Simulation summary

At the PBEsol on r2SCAN geometries level, dissolved Hf in OsAl (Pm-3m) (rich limits set by the pure elements or spontaneous vacancies, ignoring other compounds) (remark: the same calculation in r2SCAN missed its lab check) shows an equilibrium activation energy for diffusion by the Al vacancy mechanism, relative to its most stable site (Os-rich limit) of 6.40 eV and an equilibrium activation energy for diffusion by the Al vacancy mechanism, relative to its most stable site (Al-rich limit) of 7.34 eV.

At the DD-PBE0 on HSE06 geometries level, Al on Hf's site next to La on Hf's site in HfZrO4 (Pc) (polar orthorhombic phase, Hf and Zr in alternate (001) planes, charge -1, spin 1/2, about C1 symmetry, nucleus: Zr with 7 O at 2.02 to 2.28 Å, 2.28 Å from the atom with the most spin) (remark: this charge is never the stable one; the isotropic part is numerically unsure by about 3 MHz; the isotropic part lacks core polarization) shows an isotropic hyperfine parameter a for zirconium-91 of 5.74 MHz.

At the ωB97X-D3(BJ) level, the initial complex formed by AlCl3 and Si2Cl6 en route to Al(SiCl3)Cl2 and SiCl4 via gas-phase silylation (2S+1 = 1) shows a length of the Al–Cl bond that is cleaved in the reaction of 2.10 Å, a MBO(Al–Cl) for the bond broken during the reaction of 1.11, a Si···Si separation for the bond broken by the reaction of 2.34 Å, a Mayer index for the Si–Si bond that undergoes scission of 0.89, an Al–Si separation for the bond created by the reaction of 3.64 Å and an Al–Si Mayer BO (bond made in the reaction) of 0.00.

According to RPBE//r2SCAN+rVV10, the etch step (*O)SiF(CH3)2 + H2O(g) → *OH + SiF(CH3)2(OH)(g) (H2O breaking the last Si-O back bond) on hydroxylated α-cristobalite SiO2(101) (4.9 OH/nm², single silanols) (A_cell = 1.63 nm²) (remark: r2SCAN+rVV10 missed its lab check on barriers) has an E_act (adsorbed reactants → TS) of 1.55 eV, a transition-state energy relative to the separated reactants of 1.35 eV and a ΔE‡_rev (adsorbed products → TS) of 1.50 eV.